DFT results

formula  case  method  remark  result
amorphous multicomponent oxide with In, Ga and Zn cations in a mole ratio of 2:1:2  O atom (bonded to 3 In and 1 Zn at 2.02 to 2.24 Å), defect-free, melt-quenched sample 2  LAK on r2SCAN geometries  such values missed their lab check; a learned potential made the glass  ¹⁷O quadrupole coupling constant (C_Q) -2.14 MHz
amorphous Ga-Zn oxide (Ga:Zn = 1:5)  O atom (bonded to 4 Zn; 3.53 Å from the defect) at an O vacancy (charge +2; the missing O was bonded to 4 Zn; nearest metals Zn at 2.4 Å, Zn at 2.5 Å, Zn at 2.5 Å, Zn at 2.7 Å and Zn at 3.6 Å)  HSE06 on r2SCAN geometries  such values missed their lab check; a learned potential made the glass  ¹⁷O quadrupole coupling constant (C_Q) 2.63 MHz
amorphous InGaZnO4 (cooled at 270 K/ps)  O atom (neighbours Zn at 1.96 Å (which has 4 O), Zn at 1.97 Å (3 O), Ga at 2.11 Å (5 O), In at 2.19 Å (6 O); 3.38 Å from the defect) at an O vacancy holding one H (charge -1; as H on metal; the missing O was bonded to 1 In, 1 Ga and 2 Zn; nearest metals Ga at 1.9 Å, Zn at 2.1 Å, In at 2.3 Å, Ga at 2.4 Å and Zn at 2.5 Å)  HSE06 on r2SCAN geometries  such values missed their lab check; a learned potential made the glass; metals trap two of the electrons, and in HSE06 such forms are almost never as stable as charge +1  ¹⁷O quadrupole coupling constant (C_Q) 2.19 MHz; quadrupolar asymmetry 0.58
amorphous In-Ga-Zn oxide (In:Ga:Zn = 4:2:3)  O atom (bonded to 2 In, 1 Ga and 1 Zn at 1.87 to 2.30 Å), defect-free, quenched sample 6  r2SCAN with semicore states  such values missed their lab check; a learned potential made the glass  ¹⁷O quadrupole coupling constant (C_Q) -2.02 MHz
amorphous multicomponent oxide with In, Ga and Zn cations in a mole ratio of 2:1:1  O atom (neighbours Ga at 1.84 Å (which has 4 O), Zn at 1.94 Å (3 O), In at 2.10 Å (6 O); 2.87 Å from the defect) at interstitial H (charge -1; as H on metal; nearest metals Zn at 1.6 Å, Zn at 1.7 Å, In at 2.6 Å, Ga at 2.9 Å and Zn at 3.2 Å)  HSE06 on r2SCAN geometries  such values missed their lab check; a learned potential made the glass; usually not the lowest form at this charge; includes a lasting rearrangement of the glass; the sign means little, as η is near 1  ¹⁷O quadrupole coupling constant (C_Q) 4.44 MHz; quadrupolar asymmetry 0.95
amorphous In-Zn oxide (In:Zn = 1:3)  O atom (bonded to 1 In and 3 Zn; 3.33 Å from the defect) at an O vacancy holding one H (charge -1; as H on metal; the missing O was bonded to 1 In and 3 Zn; nearest metals Zn at 1.5 Å, Zn at 2.0 Å, Zn at 2.1 Å, In at 2.1 Å and In at 3.5 Å)  HSE06 on r2SCAN geometries  such values missed their lab check; a learned potential made the glass; it may ionize in a larger cell; metals trap two of the electrons, and in HSE06 such forms are almost never as stable as charge +1; the sign means little, as η is near 1  ¹⁷O quadrupole coupling constant (C_Q) 2.96 MHz
amorphous ternary oxide containing gallium and zinc in a mole ratio of 1 to 2  O atom (bonded to 1 Ga and 2 Zn; 3.71 Å from the defect) at interstitial H (charge -1; as a hydroxyl; nearest metals Ga at 2.3 Å, Zn at 2.3 Å, Zn at 2.4 Å, Zn at 2.6 Å and Zn at 2.7 Å)  r2SCAN  such values missed their lab check; a learned potential made the glass; metals trap two of the electrons, and in HSE06 such forms are almost never as stable as charge +1; includes a lasting rearrangement of the glass  ¹⁷O quadrupole coupling constant (C_Q) 3.10 MHz; quadrupolar asymmetry 0.84
amorphous In-Zn oxide (In:Zn = 1:5)  O atom (bonded to 4 Zn; 3.05 Å from the defect) at interstitial H (charge -1; as H on metal; nearest metals Zn at 1.6 Å, Zn at 1.7 Å, Zn at 2.4 Å, Zn at 2.6 Å and Zn at 3.1 Å)  HSE06 on r2SCAN geometries  such values missed their lab check; a learned potential made the glass; usually not the lowest form at this charge; the sign means little, as η is near 1  ¹⁷O quadrupole coupling constant (C_Q) -2.08 MHz
amorphous multicomponent oxide with In, Ga and Zn cations in a mole ratio of 5:1:6  O atom (of a hydroxyl; neighbours In at 2.13 Å (which has 5 O), In at 2.21 Å (5 O), In at 2.47 Å (6 O); H at 1.006 Å; 1.01 Å from the defect) at an O vacancy holding two H (charge +2; as one H on metal and a hydroxyl; the missing O was bonded to 3 In; nearest metals In at 2.0 Å, In at 2.3 Å, In at 2.6 Å, In at 2.9 Å and In at 3.3 Å)  LAK on r2SCAN geometries  such values missed their lab check; a learned potential made the glass; the sign means little, as η is near 1  ¹⁷O quadrupole coupling constant (C_Q) -4.12 MHz; quadrupolar asymmetry 0.80
amorphous multicomponent oxide with In, Ga and Zn cations in a mole ratio of 1:1:4  O atom (bonded to 1 In, 1 Ga and 2 Zn at 1.84 to 2.41 Å), defect-free, melt-quenched sample 3  r2SCAN  such values missed their lab check; a learned potential made the glass  ¹⁷O quadrupole coupling constant (C_Q) 1.51 MHz; quadrupolar asymmetry 0.42
amorphous In-Ga oxide (In:Ga = 3:1)  O atom (bonded to 3 In and 1 Ga at 1.85 to 2.34 Å), defect-free, quenched sample 3  r2SCAN  such values missed their lab check; a learned potential made the glass  ¹⁷O quadrupole coupling constant (C_Q) 2.68 MHz; quadrupolar asymmetry 0.65
amorphous ternary oxide containing indium and zinc in a mole ratio of 1 to 1  O atom (bonded to 1 In and 3 Zn; 2.36 Å from the defect) at interstitial H (charge +1; as a hydroxyl; nearest metals Zn at 2.3 Å, Zn at 2.5 Å, In at 2.6 Å, Zn at 2.9 Å and In at 2.9 Å)  r2SCAN  such values missed their lab check; a learned potential made the glass  ¹⁷O quadrupole coupling constant (C_Q) -1.17 MHz; quadrupolar asymmetry 0.42
amorphous In2O3  O atom (bonded to 4 In at 2.11 to 2.36 Å), defect-free, quenched sample 3  r2SCAN  such values missed their lab check; a learned potential made the glass  ¹⁷O quadrupole coupling constant (C_Q) -2.06 MHz; quadrupolar asymmetry 0.73
amorphous multicomponent oxide with In, Ga and Zn cations in a mole ratio of 10:1:1  O atom (bonded to 3 In and 1 Zn at 1.92 to 2.19 Å), defect-free, melt-quenched sample 4  LAK on r2SCAN geometries  such values missed their lab check; a learned potential made the glass; the sign means little, as η is near 1  ¹⁷O quadrupole coupling constant (C_Q) 2.43 MHz
amorphous multicomponent oxide with In, Ga and Zn cations in a mole ratio of 1:3:2  O atom (bonded to 1 In, 1 Ga and 2 Zn; 2.72 Å from the defect) at interstitial H (charge +1; as a hydroxyl; nearest metals Zn at 2.4 Å, In at 2.4 Å, Zn at 2.5 Å, Zn at 2.7 Å and Zn at 2.7 Å)  HSE06 on r2SCAN geometries  such values missed their lab check; a learned potential made the glass; the sign means little, as η is near 1  ¹⁷O quadrupole coupling constant (C_Q) -2.93 MHz
amorphous ternary oxide containing indium and zinc in a mole ratio of 2 to 1  O atom (bonded to 4 In; 4.00 Å from the defect) at interstitial H (charge -1; as a hydroxyl; nearest metals In at 2.6 Å, Zn at 2.7 Å, In at 2.7 Å, In at 2.7 Å and Zn at 2.8 Å)  HSE06 on r2SCAN geometries  such values missed their lab check; a learned potential made the glass; it may ionize in a larger cell; metals trap two of the electrons, and in HSE06 such forms are almost never as stable as charge +1  ¹⁷O quadrupole coupling constant (C_Q) -2.47 MHz